First-principles data

(OH + H)/Si(100)-(2×1) (one pair per dimer, all OH on one side of the row, then OH → Cl at 0.8 nm⁻²), recoil ejection of Cl from the surface, chlorine at a depth of 0.14 Å from the slab's highest atom, attached through 1 Cl–Si bond, recoiling perpendicularly outward, 0 K, 1.18 nm² cell by HSE06 on r²SCAN geometries (remark: the same calculation in r2SCAN missed its lab check on differences between elements' cohesive energies) => frozen-atom removal energy (to take neutral Cl far away with every atom frozen) 4.18 eV